Simulation summary

monoclinic HfO₂, (La_Hf + Hᵢ) complex, charge +1, spin 1/2, about C1 symmetry, nucleus: Hf with 7 O at 2.02 to 2.47 Å, 2.05 Å from the atom with the most spin by HSE (remark: the isotropic part lacks core polarization) -> principal ¹⁷⁷Hf hyperfine value (smallest in size) -21.1 MHz, principal ¹⁷⁷Hf hyperfine value (middle in size) -22.0 MHz, principal ¹⁷⁷Hf hyperfine value (largest in size) -24.5 MHz